Calculated properties

Within RPBE on r2SCAN geometries, W-site V in amorphous W₆₄B₂₀N₁₆ (mean over sites) (remark: not checked against measurements; a learned potential made the glass) is found to have a substitutional defect formation energy (bulk V and bulk W reservoirs) of -0.85 eV.
an O vacancy near the interface of SiO2 on the polar faces of Al0.25Ga0.75N (1.1 Å into the amorphous SiO2 from interface 2, the N face, (000-1), of Al0.25Ga0.75N against SiO2, total charge 0, reaction: Si-Si + H2 → Si-H + H-Si) was studied in hybrid DFT (HSE06) (remark: one path at one site in one model; not checked against measurements), where its energy barrier from the initial state to the transition state equals 2.49 eV, its reverse activation energy equals 1.84 eV and its reaction energy ΔEr (EFS − EIS) equals 0.65 eV.